First-principles data

PBEsol run on Ag2AlBTe3Se (space group P1) (remark: doubtful) finished: static k value = 11.7
PET-OMat-S (machine-learned potential) run on InCuNiHf (space group F-43m, No. 216), (001)-plane biaxial strain: -1% (remark: without LO-TO splitting) finished: highest Γ-point phonon frequency = 180 cm⁻¹